| formula | symmetry | system | method | remark | result | lab value |
|---|---|---|---|---|---|---|
| BSiSbN4 | #146 | - | DFT-PBEsol | - | mean atomic volume 14.7 Å3/atom | - |
| X2-scandium oxyorthosilicate | - | ε_biax = +1.5% in the (001) plane | GW (G0W0@r2SCAN) | - | calculated energy band gap 7.04 eV | - |
| Sr3Ta2O8 | R-3m | +2% uniaxial strain along [1-100], other dimensions held | DFT-PBEsol | - | total energy per atom referenced to zero strain 1.627 meV per atom; uniaxial stress (+ tensile, − compressive) 1.939 GPa | - |
| FeTeCl7 | #1 | - | r2SCAN0 | - | largest local spin magnetic moment μ_spin 4.081 μB | - |
| Zr2GeC MAX phase | P63/mmc | - | DFT-r2SCAN | - | D(E) averaged from about 0.2 eV below to about 0.2 eV above E_F 0.371 states/eV per atom | - |
| ZnPd5Zr | #123 | - | MACE-MPA-0 (machine-learned potential) | without LO-TO splitting | highest phonon wavenumber at q = 0 (without LO–TO splitting) 219 1/cm | - |
| Fe2Mn2Ge2N | #12 | - | MACE-MPA-0 (machine-learned potential) | without LO-TO splitting | highest phonon wavenumber at q = 0 (without LO–TO splitting) 453 1/cm | - |
| GaCd2CuS4 | #121 | uniaxial [001] strain of -1% | GLLB-SC | - | reciprocal of the direction-averaged inverse hole effective mass 0.846 m₀ | - |
| ordered Sn0.25Ge0.75Se0.5Te0.5 | #160 | - | mBJ | doubtful | reciprocal of the direction-averaged inverse hole effective mass 0.129 m₀ | - |
| lithium zinc arsenide | #186 | - | DFT-PBEsol | - | formation energy from the elements -0.49 eV/atom | - |
| ordered Ga0.625Al0.375P0.75As0.25 | #8 | - | DFT-PBEsol | - | formation energy from the elements -0.43 eV/atom | - |
| GaInS3 | #169 | - | PET-MAD-S 1.6 (machine-learned potential) | - | mean atomic volume 23.7 Å3/atom | - |
| carbon dioxide-III | #64 | at a pressure of 4 GPa | rVV10 | - | lowest zone-centre optic mode frequency (negative when imaginary) 87.66 1/cm | - |
| AlKTe2 | #15 | - | DFT-r2SCAN | - | Hill-averaged shear modulus G_H 6.99 GPa; Young's modulus (Voigt–Reuss–Hill average) 17.93 GPa; Poisson's ratio (Hill) 0.284; polycrystalline longitudinal elastic wave velocity v_l 2.543 km/s; transverse elastic wave velocity in the polycrystal 1.397 km/s | - |
| GaPbPt4Y2 | #149 | - | SevenNet-l3i5 (machine-learned potential) | - | mean atomic volume 20.3 Å3/atom | - |
| C4O2Se4 | #14 | - | PBEsol+D3(BJ) | - | reciprocal of the direction-averaged inverse hole effective mass 4.211 m₀ | - |
| Pd3Sn | P63/mmc | on the lattice of Ag3Sn | DFT-r2SCAN | - | reflectivity R(λ = 589 nm) 63.28 %; real refractive index (589 nm) 2.135; k (589 nm) 3.664; real refractive index (193 nm) 1.227; k (193 nm) 1.571 | - |
| tetragonal CHN | - | at a pressure of 4 GPa | PBEsol+D3 | doubtful | reciprocal of the direction-averaged inverse hole effective mass 2.101 m₀ | - |
| Co3Ir3W2 | #187 | ε_biax = -1.5% in the (11-20) plane | DFT-PBEsol | - | D(E) averaged from about 0.2 eV below to about 0.2 eV above E_F 0.680 states/eV per atom; spin polarization near the Fermi level 5.26 %; largest local spin magnetic moment μ_spin 0.483 μB; total energy per atom referenced to zero strain 12.47 meV per atom; mean in-plane stress (negative in compression) -10.20 GPa | - |
| LuBiC3N6 | R3 | +2% biaxial strain in the (0001) plane | DFT-PBEsol | - | CBM effective mass 1.21 m₀ | - |
| cadmium telluride | #136 | shear strain of +3.38% between the [001] and [110] directions | DFT-r2SCAN | - | CBM effective mass 0.10 m₀ | unstrained CdTe (F-43m): electron mass = 0.11 m_e (298 K) |
| HfNbCoSi2 | C2/m | -3% biaxial strain in the (010) plane | DFT-PBEsol | - | calculated energy band gap 0.00 eV | - |
| Cu2LuLaO5 | #8 | uniaxial [010] strain of +2.4% | DFT-r2SCAN | - | mean atomic volume 13.0 Å3/atom | - |
| InHg2CuSe4 | #8 | - | PET-OMAD-S (machine-learned potential) | - | lowest zone-centre optic mode frequency (negative when imaginary) 17.22 1/cm | - |